tetragonal CSi4 (I-4m2)
functional: r2SCAN
density of electronic states g(E) within roughly 0.2 eV on either side of the Fermi level: 0.063 states/eV per atom

rhombohedral ScNaS2 (R-3m)
functional: PBEsol
remark: without LO-TO splitting
highest-frequency Γ mode without LO–TO splitting: 364 cm^-1

rhombohedral Mg2HgZn2O5 (R3m), under 3 GPa pressure
functional: r2SCAN
calculated VBM–CBM gap: 0.31 eV

LaZr2N3 (I4/mmm)
functional: PBEsol
density of electronic states g(E) within roughly 0.2 eV on either side of the Fermi level: 0.291 states/eV per atom
modulus of rigidity (Hill average): 117.3 GPa
Hill-averaged Young's modulus: 293.6 GPa
elastic stiffness constant C11: 332.0 GPa
elastic stiffness constant C12: 154.1 GPa
elastic stiffness constant C13: 97.69 GPa

tetragonal BaMgAl3 (I-4m2), lattice parameters set to BaMgGa3 values
functional: OFR2
density of electronic states g(E) within roughly 0.2 eV on either side of the Fermi level: 0.361 states/eV per atom

TiAg (P4/mmm)
functional: LDA
density of electronic states g(E) within roughly 0.2 eV on either side of the Fermi level: 1.123 states/eV per atom
avg. Fermi velocity vF: 3.855 10⁵ m/s

rhombohedral CaCoF6 (R-3m), lattice parameters set to BaCoF6 values
functional: r2SCAN
remark: without LO-TO splitting
highest-frequency Γ mode without LO–TO splitting: 530 cm^-1

hexagonal Lu2Mg (P63/mmc)
functional: SevenNet-0 (machine-learned potential)
modulus of rigidity (Hill average): 9.10 GPa
Hill-averaged Young's modulus: 25.65 GPa
elastic stiffness constant C11: 60.75 GPa
elastic stiffness constant C12: 46.96 GPa
elastic stiffness constant C13: 33.95 GPa
elastic stiffness constant C33: 70.18 GPa